FeCo₆Al₅ (space group P3̄m1)
functional: r2SCAN
volumetric mass density: 6.62 g/cm³
formation energy with respect to competing phases: 20 meV atom⁻¹
cohesive energy per atom: 4.72 eV atom⁻¹
N(E_F): 0.35 per eV per atom

LiMnHfSe₄ (space group Imma)
functional: r2SCAN
volumetric mass density: 5.68 g/cm³
formation energy with respect to competing phases: 33 meV atom⁻¹
cohesive energy per atom: 4.27 eV atom⁻¹

Ni₆BeSi (space group P4/mmm)
functional: r2SCAN
volumetric mass density: 7.98 g/cm³
formation energy with respect to competing phases: 42 meV atom⁻¹
cohesive energy per atom: 4.84 eV atom⁻¹
N(E_F): 0.50 per eV per atom

Pt₅Zn₂Sn (space group I4/mmm)
functional: r2SCAN
volumetric mass density: 16.64 g/cm³
formation energy with respect to competing phases: 56 meV atom⁻¹
cohesive energy per atom: 4.78 eV atom⁻¹
N(E_F): 0.45 per eV per atom

BiScSe (space group Pnma)
functional: r2SCAN
volumetric mass density: 7.05 g/cm³
formation energy with respect to competing phases: 169 meV atom⁻¹
cohesive energy per atom: 4.07 eV atom⁻¹

EuGe2-type CaSi2 (space group P-3m1)
functional: rev-vdW-DF2
volumetric mass density: 2.51 g/cm³
formation energy with respect to competing phases: 17 meV atom⁻¹
N(E_F): 0.17 per eV per atom
observed: CaSi2 (hexagonal, R-3m): density 2.456 g/cm³

Mo₉NiSi₆ (space group I4̄2m)
functional: r2SCAN
volumetric mass density: 8.13 g/cm³
formation energy with respect to competing phases: 41 meV atom⁻¹
cohesive energy per atom: 5.59 eV atom⁻¹
N(E_F): 0.52 per eV per atom

Ca₄ZnFe₃Si₈O₂₄ (space group P2)
functional: r2SCAN
volumetric mass density: 3.71 g/cm³
formation energy with respect to competing phases: 26 meV atom⁻¹
cohesive energy per atom: 6.05 eV atom⁻¹